Computed values

| Formula | Symmetry | Method | Conduction-band density of states effective mass [m_e] | Effective electron mass m_n* in the direction of lowest mass [m_e] | m*_e along the heaviest axis [m_e] | Vertical energy gap from the conduction band edge to the next band up [eV] | Hole DOS mass [m_e] | Effective hole mass m_h* along the direction of smallest mass [m_e] |
|---|---|---|---|---|---|---|---|---|
| ordered K0.5Na0.5Te | P6_3/mmc | r2SCAN+rVV10 | 0.38 | 0.23 | 0.57 | 1.68 | 1.64 | 0.81 |
| antimony tribromide (SbBr3) | P31c | r2SCAN+D3 | 2.062 | 0.597 | 1.405 | 0.00 | 1.173 | 1.243 |
| CdZnSi2As4 | I-4 | r2SCAN+rVV10 | 0.13 | 0.13 | 0.18 | 0.15 | 0.59 | 0.36 |
| CuTe2Cl | P2_1/c | r2SCAN+rVV10 | 0.73 | 0.47 | 1.70 | 0.66 | 4.24 | 0.82 |